Simulation summary

Fe3Mg2Sb (R-3m), antimony-121 Mössbauer spectra / DFT (r2SCAN) / antimony isomer shift referenced to InSb: 2.32 mm/s / Sb quadrupole coupling constant: 5.72 mm/s / electric field gradient Vzz at Sb: -13.0 ×10²¹ V/m² / ηQ(Sb): 0.00
AlCa6Sb2 (P-62m), antimony-121 Mössbauer spectra / r²SCAN+rVV10 / antimony isomer shift referenced to InSb: 1.43 mm/s / Sb quadrupole coupling constant: -2.28 mm/s / electric field gradient Vzz at Sb: 5.21 ×10²¹ V/m² / ηQ(Sb): 0.00
Pd5ZrSb (P4/mmm), antimony-121 Mössbauer spectra / DFT (r2SCAN) / antimony isomer shift referenced to InSb: 1.13 mm/s / Sb quadrupole coupling constant: -1.24 mm/s / electric field gradient Vzz at Sb: 2.82 ×10²¹ V/m² / ηQ(Sb): 0.00
Sn3V12Sb (Pmmm), antimony-121 Mössbauer spectra / DFT (r2SCAN) / antimony isomer shift referenced to InSb: 3.42 mm/s / Sb quadrupole coupling constant: 0.79 mm/s / electric field gradient Vzz at Sb: 1.81 ×10²¹ V/m² / ηQ(Sb): 0.98